First-principles data

DFT (r2SCAN) gives the Mössbauer signal from 193Ir nuclei in CmIrH₆ in R3̄m, No. 166 a quadrupole splitting (QS) at the Ir site of -0.21 mm/s, an EFG Vzz (Ir) of -1.34 ×10²¹ V/m² and an iridium electric field gradient (EFG) asymmetry parameter of 0.01.
DFT (r2SCAN) gives the Mössbauer signal from 193Ir nuclei in calcium ruthenium iridium boride (CaRuIrB₂) in I4̄m2, No. 119 a quadrupole splitting (QS) at the Ir site of 6.40 mm/s, an EFG Vzz (Ir) of 41.5 ×10²¹ V/m² and an iridium electric field gradient (EFG) asymmetry parameter of 0.00.
r²SCAN+rVV10 gives the Mössbauer signal from 197Au nuclei in thallium silver gold bromide (TlAg₂AuBr₆) in P1, No. 1 a quadrupole splitting (QS) at the Au site of -0.39 mm/s, an EFG Vzz (Au) of -3.52 ×10²¹ V/m² and a gold electric field gradient (EFG) asymmetry parameter of 0.47.
r²SCAN+rVV10 gives the Mössbauer signal from 197Au nuclei in potassium gold arsenide (K₅AuAs₂) in P6₃/mmc, No. 194 a quadrupole splitting (QS) at the Au site of -5.97 mm/s, an EFG Vzz (Au) of -56.3 ×10²¹ V/m² and a gold electric field gradient (EFG) asymmetry parameter of 0.00.
DFT (r2SCAN) predicts that the Mössbauer signal from 197Au nuclei in Pd₂AuZn₉ intermetallic in P4/mmm, No. 123 has a quadrupole splitting (QS) at the Au site of 0.20 mm/s.
DFT (r2SCAN) predicts that the Mössbauer signal from 193Ir nuclei in scandium iridium aluminum silicide (Sc₃IrAl₃Si₂) in P6̄2m, No. 189 has a quadrupole splitting (QS) at the Ir site of -0.06 mm/s.
DFT (r2SCAN) gives the 197Au Mössbauer spectrum of Sc5PtAu2 in Pbam a quadrupole splitting (QS) at the Au site of -3.68 mm/s, an EFG Vzz (Au) of -31.9 ×10²¹ V/m² and a gold electric field gradient (EFG) asymmetry parameter of 0.74.
r²SCAN+rVV10 predicts that the Mössbauer signal from 193Ir nuclei in chromium iridium telluride (CrIrTe₄) in C2/m, No. 12 has a quadrupole splitting (QS) at the Ir site of -0.75 mm/s, an EFG Vzz (Ir) of -4.82 ×10²¹ V/m² and an iridium electric field gradient (EFG) asymmetry parameter of 0.15.